DFT results

Q: What does r2SCAN meta-GGA give for La2IrAgZn (space group P21/m)?
A: The shear modulus G is 15.2 GPa, the Young's modulus is 41.8 GPa, the Poisson's ratio is 0.37, the mass density is 8.63 g/cm3, the K is 52.2 GPa and the universal elastic anisotropy (A_U) is 1.3.

Q: What does r2SCAN meta-GGA give for calcium copper silicate (space group P4/ncc)?
A: The shear modulus G is 42.0 GPa, the Young's modulus is 112 GPa, the Poisson's ratio is 0.33, the mass density is 3.09 g/cm3, the K is 105 GPa and the universal elastic anisotropy (A_U) is 1.4.
As measured, CaCuSi4O10 (P4/ncc) has a density of 3.09 g/cm³ (cuprorivaite, synthetic, from X-ray cell).